First-principles data

C$_4$H$_4$O$_4$ in Pc / r2SCAN+rVV10 / hole mass along an axis tilted 19° from [101]: 1.3 m₀ / b-axis hole mass m$_h$,b: 1.8 m₀
Al2BiSe4 in P4/nnc / r2SCAN+rVV10 / in-plane (ab) hole effective mass: 2.7 m₀ / m*$_h$,∥c: 1.6 m₀
C$_3$H$_7$N$_{11}$O$_2$ in Cc / r2SCAN+rVV10 / hole effective mass at 4° from the a axis: 4.7 m₀ / b-axis hole mass m$_h$,b: 5.3 m₀ / hole mass 4° off the ab-plane normal: 33 m₀
β-AlLi$_5$O$_4$ / r2SCAN / b-axis hole mass m$_h$,b: 3.2 m₀ / hole mass along the a-axis: 4.5 m₀ / m*$_h$,∥c: 25 m₀
lithium niobium chloride (LiNbCl$_6$) in R-3 / r2SCAN+rVV10 / in-plane (ab) hole effective mass: 3.5 m₀ / m*$_h$,∥c: 1.8 m₀
Sr2MnCrN4 in Pmmn / r2SCAN / b-axis hole mass m$_h$,b: 1.0 m₀ / hole mass along the a-axis: 2.1 m₀ / m*$_h$,∥c: 3.2 m₀
lithium plutonium fluoride (Li$_2$PuF$_8$) in C2/m / r2SCAN / hole effective mass at 12° from the a axis: 4.8 m₀ / b-axis hole mass m$_h$,b: 9.5 m₀ / hole mass 12° off the ab-plane normal: 14 m₀
Mg$_7$SCl$_{12}$ in R-3 / r2SCAN / m*$_h$,∥c: 1.1 m₀